Calculated properties

[optB88-vdW] trigonal Ca-Cu-Zn compound Ca2CuZn6 in P-3m1, trigonal (remark: doubtful): electronic density of states near the Fermi level (within about 0.2 eV) = 0.427 states/eV per atom
[DFT (PBEsol)] monoclinic BaGeP2Se8 in C2/m, monoclinic: mean atomic volume = 24.8 Å3/atom